Simulation summary

| crystal | space group | system | method | lowest optical phonon frequency at Γ (imaginary shown as negative) [1/cm] |
|---|---|---|---|---|
| intermetallic Y2ZnIn | P4/mmm | +1.2% uniaxial strain along [001] | DFT (PBEsol) | 102.2 |